{"compound": "TiZrS3Se", "space_group": "Cm", "method": "RPA@r²SCAN", "formation energy from the elements [eV atom⁻¹]": -1.57}
{"compound": "ZrGa2", "space_group": "P6/mmm, No. 191", "method": "PET-OMat-S (machine-learned potential)", "formation energy from the elements [eV atom⁻¹]": -0.46}
{"compound": "Al2PAs", "space_group": "Pmn2_1, No. 31", "method": "r²SCAN+D4+SOC", "remark": "doubtful: it includes the strain energy of another functional's geometry", "formation energy from the elements [eV atom⁻¹]": -0.67}
{"compound": "WP", "space_group": "I4_1md, No. 109", "method": "DFT-PBEsol", "formation energy from the elements [eV atom⁻¹]": -0.46}
{"compound": "Mg2SnSiO6", "space_group": "C2/m, No. 12", "method": "DFT-PBEsol", "formation energy from the elements [eV atom⁻¹]": -2.36}
{"compound": "KBr3", "space_group": "R-3m", "method": "rSCAN", "formation energy from the elements [eV atom⁻¹]": -1.11}
{"compound": "ZrMg2Ga", "space_group": "I4/mmm, No. 139", "method": "OFR2", "formation energy from the elements [eV atom⁻¹]": -0.11}
{"compound": "ZrNb2Al2", "space_group": "P4/mbm, No. 127", "method": "hybrid DFT (HSE06)", "formation energy from the elements [eV atom⁻¹]": -0.40}